First-principles data

Within r2SCAN, Cu6S8SnW in P-4m2 is found to have a net magnetization of 0.0 Bohr magnetons per atom.
Within r²SCAN+rVV10, Sr2ZnO2I2 in P-3m1 is found to have a net magnetization of 0.0 Bohr magnetons per atom.